Computed values

Calculations on the (112̄0) surface plane of PbSnSb₂ (lead tin antimonide) (space group #187) (7.7 Å thick layer) with LDA yield a surface energy σ of 0.4 J/m2.
Calculations on Mg₅ZnO₆ (magnesium zinc oxide) (space group #12) with PBE0@PBE yield a calculated energy gap of 6.2 eV.
With PBE+D3(BJ), we obtain for Bi_Mg in ordered Mg₀.₅Zn₀.₅Cl₂ (space group #12) (biaxially strained by +1.6% in (100) (hexagonal {0001}), doped at 1 in 6) a cell spin magnetic moment of 1 μB and a highest spin moment of any atom of 0.291 μB.
With HSE06+D3(BJ), we obtain for the (0 1 0) surface plane of In₃Al₂As₄Sb (space group #8) (6.4 Å thick layer) an ionization potential (IP) of 5.4 eV.